First-principles data

- PaAc2Cs2Se6 (C2/m, No. 12): r2SCAN+rVV10 separation of the two highest valence bands in the VBM spin channel 1.75 eV, E_VBM − E_VBM(opposite spin) 1.79 eV